Simulation summary

Task: estimate the DFT (r2SCAN) result for CaTaN2 (P63/mmc) (remark: the magnetic order is undecided).
Answer: largest atom-resolved magnetic moment 0.21 μB, net magnetization 0.14 T, abs(P(EF)) 33 % and E(lowest non-FM order) − E(FM) 3 meV per magnetic atom

Q: What does r2SCAN+rVV10 give for AlGe2Si2As (Pmn21)?
A: The average volume per atom is 21.7 Å³ per atom.

Q: What does r2SCAN+D4 give for a (11-22) slab of GaBCH3F3 (P-3m1) (remark: perhaps lowered by a distortion)?
A: The surface energy σ is 0.05 J/m2.

Q: What does r2SCAN+rVV10 give for a (100) slab of ReTeSe (F-43m)?
A: The surface energy σ is 0.76 J/m2.

Q: What does r2SCAN+rVV10 give for MgCd2GeTe2Se2 (R3m)?
A: The average volume per atom is 28.9 Å³ per atom.

Task: estimate the HSE06+D3 result for beta-MgCl2.
Answer: calculated electronic band gap 7.03 eV
Experimentally, MgCl2 (R-3m) has a band gap of 9.2 eV.

Task: estimate the DFT (r2SCAN) result for a (10-10) slab of Mn3Co3Ge2P (P-62m).
Answer: work function 4.31 eV

Task: estimate the r2SCAN+rVV10, from the optical spectrum result for Zr3BeAlC4 (R3m).
Answer: plasma frequency of the Drude term 4.01 eV